First-principles data

1. BaGdO3 (space group R-3c), neutral Gd vacancy, 30-atom cell, from the pure elements: PBEsol formation energy 13.29 eV
2. α-cristobalite germanium dioxide (space group P4$_{1}$2$_{1}$2), neutral vacant Ge site, 24-atom supercell, O-rich conditions: HSE06 (remark: doubtful: it includes the strain energy of another functional's geometry) formation energy 7.37 eV
3. Sc3In3Ga2N8 (space group P2/m), neutral Sc vacancy (site 2 of 2), 32-atom cell, from the pure elements: r2SCAN formation energy 8.30 eV
4. ZnPd$_{4}$Y$_{2}$Si$_{3}$ (space group P$\bar{4}$m2), neutral vacant Pd site (site 1 of 3), 30-atom cell, chemical potentials of the pure elements: PET-OMat-S (machine-learned potential) formation energy 2.15 eV